Within GGA-PBEsol, the (010) surface plane of HgZn2S3 in Fdd2 (slab thickness = 5.9 Å) is found to have a γ_surf of 0.41 J m-2.

Within r²SCAN, the (100) surface plane of NpCuPO in P4/nmm (slab thickness = 3.7 Å) is found to have a γ_surf of 1.03 J m-2.

Within r2SCAN+D3(BJ)-ATM, the (110) surface of Ti2Rh in I4/mmm (6.4 Å film) is found to have a γ_surf of 2.54 J m-2.

Within PET-MAD-S 1.6 (machine-learned potential), the (001) surface plane of Pd6CuGa5 in P2/m (slab thickness = 6.1 Å) is found to have a γ_surf of 1.25 J m-2.

Within GGA-PBEsol, the (100) surface of Fr2RbNbTe4 in I-42m (9.2 Å film) (remark: doubtful: the cells may differ in a second way, such as a distortion that only some of them made, so their differences needn't come from the stated change) is found to have a γ_surf of 0.13 J m-2.

The (11-20) surface plane of KAgF6 in R-3m (slab thickness = 11.5 Å) was studied in HSE06, where its γ_surf equals 0.05 J m-2.

Within HSE06, the (11-20) surface plane of MgYAu2Zn2 in P-3m1 (slab thickness = 4.4 Å) (remark: doubtful: it includes the strain energy of another functional's geometry) is found to have a γ_surf of 1.07 J m-2.

The (100) surface plane of Y4Ga2O in I4/mmm (slab thickness = 9.0 Å) was studied in r2SCAN+D3(BJ) (remark: doubtful: the cells may differ in a second way, such as a distortion that only some of them made, so their differences needn't come from the stated change), where its γ_surf equals 1.30 J m-2.

Within PBEsol+SOC, the (110) surface plane of Fe5Al4Si in P4/mmm (slab thickness = 4.0 Å) is found to have a γ_surf of 2.17 J m-2.

Within MACE-MPA-0 (machine-learned potential), the (100) surface plane of Na3AuO2 in P4_2/mnm (slab thickness = 14.5 Å) is found to have a γ_surf of 0.52 J m-2.

Within optPBE-vdW, the (110) surface plane of Sc6As2S in C2/m (slab thickness = 7.0 Å) (remark: doubtful: it includes the strain energy of another functional's geometry) is found to have a γ_surf of 1.45 J m-2.

The (11-20) surface of Mg2Zn3Se4Te in R3m (4.1 Å film) was studied in SOGGA, where its γ_surf equals 0.30 J m-2.

Within SevenNet-0 (machine-learned potential), the (101) surface plane of Ti4CoGe3 in I4/mcm (slab thickness = 4.4 Å) is found to have a γ_surf of 1.58 J m-2.

The (10-11) surface plane of LiCo6Ge6 in P6/mmm (slab thickness = 7.5 Å) was studied in GGA-PBEsol, where its γ_surf equals 1.84 J m-2.

Within HSE06, the (110) surface plane of Co2AlSi in Fm-3m (slab thickness = 5.9 Å) (remark: doubtful: it includes the strain energy of another functional's geometry) is found to have a γ_surf of 2.06 J m-2.

The (110) surface plane of PtGaGe in F-43m (slab thickness = 4.2 Å) was studied in LDA (remark: doubtful: it includes the strain energy of another functional's geometry), where its γ_surf equals 1.24 J m-2.

Within r²SCAN, the (010) surface plane of Pt3Ni2Al in Cmmm (slab thickness = 17.4 Å) (remark: doubtful) is found to have a γ_surf of 2.06 J m-2.

The (110) surface plane of lutetium polonide in Fm-3m (slab thickness = 6.5 Å) was studied in PET-MAD-S 1.6 (machine-learned potential), where its γ_surf equals 0.59 J m-2.

Within r²SCAN, the (101) surface plane of Ta5Cu4Ge4 in I4/m (slab thickness = 6.9 Å) is found to have a γ_surf of 2.28 J m-2.

The (10-10) surface plane of Ti6AuAs2 in P-62m (slab thickness = 18.2 Å) was studied in GGA-PBEsol, where its γ_surf equals 2.08 J m-2.

The (110) surface of CrCuAl in P4/nmm (8.3 Å film) was studied in r2SCAN+rVV10, where its γ_surf equals 2.22 J m-2.

Within PBEsol+D3, the (001) surface plane of tin dioxide in Pnma (slab thickness = 16.9 Å) (remark: doubtful: it includes the strain energy of another functional's geometry) is found to have a γ_surf of 0.95 J m-2.

Within r²SCAN, the (010) surface plane of wurtzite-stannite Ag2ZnGeS4 (slab thickness = 13.9 Å) is found to have a γ_surf of 0.25 J m-2.

Within EAM (force field), the (110) surface of TaW5Mo4 in P4/mmm (6.7 Å film) is found to have a γ_surf of 2.34 J m-2.

The (010) surface plane of Ti2Cu3Al in Cmmm (slab thickness = 19.0 Å) was studied in GGA-PBEsol, where its γ_surf equals 2.05 J m-2.

Within SevenNet-0 (machine-learned potential), the (110) surface of Rb2NaCrF6 in Fm-3m (5.9 Å film) is found to have a γ_surf of 0.39 J m-2.

Within SevenNet-0 (machine-learned potential), the (001) surface of K2IrBr6 in C2/m (11.9 Å film) is found to have a γ_surf of 0.05 J m-2.

The (110) surface plane of LiTaCoGa in F-43m (slab thickness = 8.3 Å) was studied in GGA-PBEsol, where its γ_surf equals 2.25 J m-2.

The (0001) surface plane of Ir2In3 in P-3m1 (slab thickness = 11.0 Å) was studied in MACE-MPA-0 (machine-learned potential), where its γ_surf equals 0.98 J m-2.

Within HISS, the (010) surface plane of NbMo4 in Fmmm (slab thickness = 4.5 Å) (remark: doubtful: it includes the strain energy of another functional's geometry) is found to have a γ_surf of 3.16 J m-2.

Within PET-MAD-S 1.6 (machine-learned potential), the (11-20) surface plane of Cd2Zn3Se5 in R3m (slab thickness = 6.1 Å) is found to have a γ_surf of 0.41 J m-2.

Within HSE06, the (11-20) surface of PtNiAgAl3 in P3m1 (4.3 Å film) (remark: doubtful: it includes the strain energy of another functional's geometry) is found to have a γ_surf of 1.50 J m-2.